Simulation summary

transition-state theory on HSE06-D3(BJ)//r2SCAN+rVV10 run on α-cristobalite SiO2(101) with 4.9 single silanols per nm², reaction In-O-H* + ZrCl4 → In-O-ZrCl3* + HCl (next cycle's ligand exchange; following O-H* + InMe3 → O-InMe2* + CH4 and then O-InMe2* + H2O → O-InMe(OH)* + CH4 and then O-InMe(OH)* + H2O → O-In(OH)2* + CH4; the grafted In is bonded to one O and one OH of the surface), 1.63 nm² cell (remark: r2SCAN+rVV10 missed its lab check on barriers; a lower path may exist; the products lie above the transition state; the starting surface has a lower form) finished: log_10 k(100 °C) for barrier crossing by the adsorbed reactant (k in s⁻¹) = -1.7, log_10 k(200 °C) for barrier crossing by the adsorbed reactant (k in s⁻¹) = 1.5, log_10 k(300 °C) for barrier crossing by the adsorbed reactant (k in s⁻¹) = 3.6, log_10 k(400 °C) for barrier crossing by the adsorbed reactant (k in s⁻¹) = 5.0